Computed values

formula & symmetry & method & E$_{form}$ [eV per atom] \\
\hline
Pd2HfIn & Fm-3m & r2SCAN & -0.7 \\